DFT results

[HSE] O_i point defect near the interface of a-SiO₂ on a-InGaZnO₄, 1.2 Å into the amorphous InGaZnO4 from interface 1, bonded to 1 In + 1 O at charge +2, bonded to 2 Ga + 1 In at charge -2 (remark: one site in one model; a metastable level; not converged with the cell's size; this method missed its lab check): E_t − E_v (-1/-2), a-InGaZnO₄ = 1.56 eV, trap level (-1/-2) below E_C of a-InGaZnO₄ = 1.06 eV, E_t − E_v (-1/-2), a-SiO₂ = 1.94 eV, trap level (-1/-2) below E_C of a-SiO₂ = 5.53 eV